{"formula": "Ni₇Co₂Fe₃", "sg": "Pmmm", "xc": "EAM (force field)", "G_Hill [GPa]": 65.80, "VRH Young's modulus [GPa]": 173.6, "Hill-averaged Poisson ratio": 0.319}
{"formula": "SnGe₅Si₂", "sg": "I4̄", "xc": "SevenNet-0 (machine-learned potential)", "G_Hill [GPa]": 17.86, "VRH Young's modulus [GPa]": 48.27, "elastic constant C11 [GPa]": 74.17, "elastic constant C12 [GPa]": 42.90, "elastic constant C13 [GPa]": 43.29, "elastic constant C33 [GPa]": 79.35}